Simulation summary

When the Be–Co pair (neutral atoms, isolated) (lowest electronic state found, unrestricted calculation) is calculated with scalar-relativistic r2SCAN, the expectation value of S² (0.35 Å apart) is 0.75, the expectation value of S² (0.4 Å apart) is 0.75, the expectation value of S² (0.45 Å apart) is 0.75, the expectation value of S² (0.5 Å apart) is 0.75, the expectation value of S² (0.6 Å apart) is 0.75 and the expectation value of S² (0.7 Å apart) is 0.75.
We ran scalar-relativistic r2SCAN on an isolated pair of neutral Cd and Te atoms (lowest electronic state found, spin-unrestricted) and found that its expectation value of S² (0.35 Å apart) is 0.00, its expectation value of S² (0.4 Å apart) is 0.00, its expectation value of S² (0.45 Å apart) is 0.00, its expectation value of S² (0.5 Å apart) is 2.00, its expectation value of S² (0.6 Å apart) is 2.00 and its expectation value of S² (0.7 Å apart) is 2.01.
We ran scalar-relativistic r2SCAN on the Rh–La pair (neutral atoms, isolated) (lowest electronic state found, unrestricted calculation) and found that its expectation value of S² (1.4 Å apart) is 0.04, its expectation value of S² (1.5 Å apart) is 0.17, its expectation value of S² (1.6 Å apart) is 0.24, its expectation value of S² (1.8 Å apart) is 0.24 and its expectation value of S² (2 Å apart) is 0.11.
When the Al–Ni pair (neutral atoms, isolated) (lowest electronic state found, unrestricted calculation) is calculated with scalar-relativistic r2SCAN, the expectation value of S² (0.5 Å apart) is 3.75, the expectation value of S² (0.6 Å apart) is 3.75, the expectation value of S² (0.7 Å apart) is 3.75, the expectation value of S² (0.8 Å apart) is 3.75, the expectation value of S² (0.9 Å apart) is 1.13 and the expectation value of S² (1 Å apart) is 0.77.